Q: What does MACE-MPA-0 (machine-learned potential) give for BaScRhO6 (space group P312)?
A: The lowest zone-centre optic mode frequency (negative when imaginary) is 64.31 1/cm.

Task: estimate the PBEsol result for ZnMoO₃ (space group R3c).
Answer: lowest zone-centre optic mode frequency (negative when imaginary) 24.77 1/cm

Q: What does MACE-MPA-0 (machine-learned potential) give for Al₂BiSbO₈ (space group Immm)?
A: The lowest zone-centre optic mode frequency (negative when imaginary) is 82.45 1/cm.

Task: estimate the PBEsol result for TiTa2Al2 (space group P4/mbm).
Answer: lowest zone-centre optic mode frequency (negative when imaginary) 91.41 1/cm